Calculated properties

We ran HSE06 hybrid DFT on LaPbO2Cl in P21/m and found that its ΔE_f is -2.42 eV per atom. When tetragonal FePd6In in P4/mmm, tetragonal is calculated with DFT (PBEsol), the length of lattice vector a is 3.906 Å and the length of lattice vector c is 7.762 Å. We ran DFT-LDA on a nanosheet of MoSSe (remark: doubtful) and found that its valence band maximum below the vacuum level is 6.23 eV. When the neutral iridium vacancy (V_Ir) in cubic MnIrCoAl in F-43m, cubic (32-atom cell, from the pure elements) is calculated with PET-OMat-S (machine-learned potential), the ΔE_f is 2.08 eV. When the neutral copper vacancy (V_Cu) (site 2 of 2) in tetragonal TaRhCu2 in I-4m2, tetragonal (36-atom cell, from the pure elements) is calculated with PET-MAD-S 1.6 (machine-learned potential), the ΔE_f is 1.40 eV. We ran AK13 on tetragonal ZnCd4Se5 in I-4, tetragonal and found that its median energy of optical transitions is 6.029 eV. We ran r²SCAN+rVV10 on hexagonal La3IrNi2Sn3 in P-62m, hexagonal and found that its ΔE_f is -0.74 eV per atom. When the neutral oxygen vacancy (V_O) in tetragonal Cs3OsO4 in I4/mmm, tetragonal (32-atom cell) is calculated with DFT (PBEsol), the density of states N(E) averaged over approximately E_F ± 0.4 eV is 0.374 states/eV per atom, the degree of spin polarisation around E_F is 52.14 %, the total magnetic moment per cell is 5.968 Bohr magnetons and the maximum local spin moment is 0.783 Bohr magnetons. We ran r²SCAN+rVV10 on the neutral oxygen vacancy (V_O) (next to 1 H) in triclinic H2CuFe2As2O10 in P-1, triclinic (34-atom cell) (remark: not the ground state; doubtful: the cells may be in different spin or electronic states, so their differences needn't come from the stated change) and found that its total magnetic moment per cell is 20 Bohr magnetons. When Co2S25 in P1 (far pair) is calculated with TASK (remark: doubtful: the moment doesn't fit the electron count, so bands are partly filled on this k-mesh), the total magnetic moment per cell is 2.17 Bohr magnetons and the maximum local spin moment is 1.935 Bohr magnetons. We ran DFT (PBEsol) on the (110) surface of MgSnSb2 in I-42d (4.6 Å film) and found that its valence band maximum below the vacuum level is 5.12 eV. When the (100) surface of MgHf2In3 in Cmmm (8.3 Å film) is calculated with HSE06 hybrid DFT (remark: doubtful: it includes the strain energy of another functional's geometry), the surface energy σ is 1.49 J/m2. We ran r2SCAN meta-GGA on hexagonal GdNiP in P63/mmc, hexagonal and found that its density of states N(E) averaged over approximately E_F ± 0.4 eV is 0.373 states/eV per atom, its degree of spin polarisation around E_F is 30.26 % and its maximum local spin moment is 6.856 Bohr magnetons. When the (100) orthorhombic SrAgAl2Si surface in Imm2, orthorhombic (6.3 Å film) is calculated with r²SCAN+SOC (remark: doubtful), the density of states N(E) averaged over approximately E_F ± 0.2 eV is 0.549 states/eV per atom. When CsCo2P2 in I4/mmm is calculated with HSE06 hybrid DFT, the density of states N(E) averaged over approximately E_F ± 0.2 eV is 0.178 states/eV per atom. We ran r²SCAN+D3(BJ)-ATM on a neutral molybdenum-on-vanadium antisite (Mo_V) in tetragonal Ti2VMo5 in I4/mmm, tetragonal (32-atom cell) and found that its density of states N(E) averaged over approximately E_F ± 0.4 eV is 0.946 states/eV per atom. We ran r2SCAN meta-GGA on the (100) monoclinic Ti2Mo3Si4 surface in P21/c, monoclinic (12.3 Å film) and found that its density of states N(E) averaged over approximately E_F ± 0.2 eV is 0.668 states/eV per atom. When a gold-on-platinum substitution (Au_Pt) (next to 10 Pt and 2 Sc) in cubic ScPt7 in Fm-3m, cubic (1 in 28) is calculated with rMS-RPBEl, the density of states N(E) averaged over approximately E_F ± 0.4 eV is 0.928 states/eV per atom. When the (001) surface of Sr5O4 in I4/m (10.4 Å film) is calculated with DFT-LDA, the CBM depth below vacuum is 2.17 eV. We ran r²SCAN+SOC on a neutral tantalum-on-niobium antisite (Ta_Nb) in orthorhombic Ti5Ta2Nb in Fmm2, orthorhombic (32-atom cell) and found that its density of states N(E) averaged over approximately E_F ± 0.4 eV is 1.251 states/eV per atom. When the (110) surface of Heusler Rh2CuSn in Fm-3m (8.7 Å film) is calculated with DFT (PBEsol), the surface energy σ is 1.82 J/m2. When the (010) monoclinic Ba3Mg2As4 surface in C2/m, monoclinic (9.1 Å film) is calculated with HSE06 hybrid DFT, the calculated electronic band gap is 0.53 eV. We ran HSE06 hybrid DFT on the (11-20) surface of KLuO2 in P63/mmc (6.7 Å film) and found that its valence band maximum below the vacuum level is 3.96 eV. When orthorhombic Ca2MgTeS2 in Immm, orthorhombic is calculated with HSE06 hybrid DFT, the strong-absorption onset (α = 10 μm⁻¹) is 4.052 eV, the reflectance at 589 nm is 17.16 %, the refractive index at 589 nm is 2.414, the extinction coefficient κ (λ = 589 nm) is 0.000, the refractive index at 193 nm is 2.562 and the extinction coefficient κ (λ = 193 nm) is 1.552. When a (100) slab of CaRuSn (about 9 Å thick (on the ordered crystal's own axes), with Sr for the outermost Ca) is calculated with r2SCAN meta-GGA, the density of states N(E) averaged over approximately E_F ± 0.2 eV is 0.592 states/eV per atom. When a germanium-on-bismuth substitution (Ge_Bi) (next to 2 S and 4 Te) in a sheet of Bi2Sb4S4Te5 (1 in 4) is calculated with r2SCAN meta-GGA (remark: doubtful), the valence band maximum below the vacuum level is 5.20 eV. We ran DFT (PBEsol) on the neutral silicon vacancy (V_Si) (next to 1 Ge and 3 Sn) in monoclinic Sn3Ge4Si5 in Cm, monoclinic (24-atom cell) and found that its density of states N(E) averaged over approximately E_F ± 0.4 eV is 0.217 states/eV per atom. We ran DFT (PBEsol) on cubic VMo in Fd-3m, cubic (remark: without LO-TO splitting) and found that its maximum zone-center phonon frequency (no LO-TO splitting) is 300 cm⁻¹. We ran HSEsol on the (101) tetragonal SrRuGa surface in P4/nmm, tetragonal (3.8 Å film) (remark: doubtful: it includes the strain energy of another functional's geometry) and found that its surface energy σ is 1.19 J/m2. We ran N12 on cubic MgLaCuZn in F-43m, cubic and found that its density of states N(E) averaged over approximately E_F ± 0.4 eV is 0.606 states/eV per atom. When the (010) surface of AgCu5 in Amm2 (5.3 Å film) is calculated with r2SCAN meta-GGA, the nearest-neighbor distance averaged over all atoms is 2.439 Å, the height difference between the highest and lowest nuclei in the film is 4.047 Å and the smallest interatomic separation is 2.372 Å. We ran optB88-vdW on a lead-on-strontium substitution (Pb_Sr) in monoclinic Sr2AuBiO6 in C2/m, monoclinic (1 in 10) (remark: doubtful: it includes the strain energy of another functional's geometry) and found that its substitution energy E_sub is 4.42 eV.